Computed values

- GaN (gallium nitride), vacant Ga site neighboring a Fe dopant on a Ga site, charge -3, spin 5/2, about C1 symmetry, nucleus: Ga with 4 N at 1.86 to 1.98 Å, 3.13 Å from the atom with the most spin: r²SCAN on HSE06 geometries (remark: the isotropic part lacks core polarization; in a test radical the isotropic part was over 25% off the all-electron value) ⁶⁹Ga isotropic hyperfine coupling 21.1 MHz, ⁶⁹Ga anisotropic hyperfine parameter b (A∥ = a + 2b) 1.71 MHz